{"formula": "(10-10) RuAl6Si2 surface", "sg": "P-62m", "case": "17.5 Å thick layer", "xc": "GGA-PBEsol", "work function Φ [eV]": 3.88}